DFT results

Q: What does LDA give for SrMn2P2 [P-3m1]?
A: The average DOS within approximately ±0.2 eV of the Fermi level is 0.845 states/eV per atom, the spin polarization around the Fermi energy is -15.78 % and the largest on-site spin moment is 1.210 μB.

Task: estimate the LDA (VWN) result for antiperovskite Cr3GaN [#221].
Answer: average DOS within approximately ±0.2 eV of the Fermi level 1.001 states/eV per atom

Q: What does r2SCAN give for Ni3Co3Al2 [#187] (in the Ir3Co3Al2 lattice)?
A: The average DOS within approximately ±0.2 eV of the Fermi level is 0.980 states/eV per atom, the spin polarization around the Fermi energy is -55.26 % and the largest on-site spin moment is 1.758 μB.

Q: What does PBE give for AuCd [#187]?
A: The average DOS within approximately ±0.2 eV of the Fermi level is 0.315 states/eV per atom.

Q: What does LDA give for MoP [#194]?
A: The average DOS within approximately ±0.2 eV of the Fermi level is 0.445 states/eV per atom and the Fermi-surface average of v_F is 5.819 10⁵ m/s.

Q: What does SCAN give for ordered Zr0.5Ti0.5Si2 [#38]?
A: The average DOS within approximately ±0.2 eV of the Fermi level is 0.208 states/eV per atom.

Task: estimate the PBEsol result for ZrRuCo2Si4 [#6] (at p = 8 GPa).
Answer: average DOS within approximately ±0.2 eV of the Fermi level 0.478 states/eV per atom

Q: What does PBEsol give for L12 PdCu3?
A: The average DOS within approximately ±0.2 eV of the Fermi level is 0.378 states/eV per atom and the Fermi-surface average of v_F is 6.927 10⁵ m/s.

Q: What does r2SCAN give for Cs2NaNiF6 [#225]?
A: The average DOS within approximately ±0.2 eV of the Fermi level is 0.497 states/eV per atom, the spin polarization around the Fermi energy is 100 % and the largest on-site spin moment is 0.967 μB.

Task: estimate the rev-vdW-DF2 result for HfSSe [#160] (in the MoSSe lattice).
Answer: average DOS within approximately ±0.2 eV of the Fermi level 0.530 states/eV per atom and Fermi-surface average of v_F 2.858 10⁵ m/s

Q: What does PBE give for NiCoPd [#156]?
A: The average DOS within approximately ±0.2 eV of the Fermi level is 1.262 states/eV per atom, the Fermi-surface average of v_F is 2.930 10⁵ m/s, the spin polarization around the Fermi energy is -72.60 % and the largest on-site spin moment is 1.857 μB.

Q: What does PBE give for MnTe [#194] (at p = 2 GPa) (remark: doubtful)?
A: The average DOS within approximately ±0.2 eV of the Fermi level is 0.367 states/eV per atom.